Within LAK on r2SCAN geometries, an O atom (bonded to 2 In and 1 Zn at 1.93 to 2.05 Å) in amorphous InGaZnO4 of low density (5.53 g/cm³) (defect-free, quenched sample 7) (remark: such values missed their lab check; a learned potential made the glass) is found to have a C_Q (e²qQ/h) of ¹⁷O of 5.02 MHz.